First-principles data

With LDA, we obtain for cubic CuRh2O4 a magnetic moment of 0.06 μB per atom.
Calculations on the Mn2SbBi(11-20) surface (P-6m2) (film 4.2 angstroms in thickness) with PBE yield a magnetic moment of 1.62 μB per atom.
Calculations on Ti3VCo8Sn4 (Pm-3m) with WC (remark: doubtful: the smearing may have much effect on the result) yield a magnetic moment of 0.55 μB per atom.
In experiments on Ni (Fm-3m), the saturation moment per atom is 0.61 μB (fcc). With PBE, we obtain for fcc nickel a magnetic moment of 0.62 μB per atom.
Calculations on the (111) face of V-Pt compound VPt3 (Pm-3m) (film 6.8 angstroms in thickness) with LDA yield a magnetic moment of 0.21 μB per atom.
With PBEsol, we obtain for the (100) face of Ru-Co compound RuCo6 (C2/m) (film 11.7 angstroms in thickness) a magnetic moment of 1.32 μB per atom.
Calculations on a (110) slab of Co-Fe compound CoFe (~10 Å thick, outermost Fe replaced by Al) with PBEsol yield a magnetic moment of 1.43 μB per atom.
Calculations on the (110) face of Ti-Mn-Co compound Ti2MnCo (P4/mmm) (film 8.4 angstroms in thickness) with r2SCAN (remark: doubtful) yield a magnetic moment of 0.40 μB per atom.